Within DFT (r2SCAN), 15R-silicon carbide is found to have an energy relative to zinc blende of -0.03 meV per atom.